With GGA-PBEsol, we obtain for Nb₂W₃ (space group R3̄m) an elastic modulus C33 of 366.8 GPa, an elastic modulus C44 of 116.0 GPa, a free-carrier plasma energy averaged over all directions of 6.986 eV, an ab-plane unscreened plasma frequency of 7.040 eV, a c-axis unscreened plasma energy of 6.877 eV and a mean ρ0 × λ over crystal directions of 8.276 10⁻¹⁶ Ω m². Calculations on hcp Mg (space group P63/mmc) (+0.5% biaxial strain in the (0001) plane) with r²SCAN yield a D(E) averaged from about 0.2 eV below to about 0.2 eV above EF of 0.390 states/eV per atom, a free-carrier plasma energy averaged over all directions of 7.398 eV, an ab-plane unscreened plasma frequency of 7.248 eV, a c-axis unscreened plasma energy of 7.688 eV, a mean ρ0 × λ over crystal directions of 10.45 10⁻¹⁶ Ω m² and a bulk resistivity × MFP, basal plane of 10.76 10⁻¹⁶ Ω m².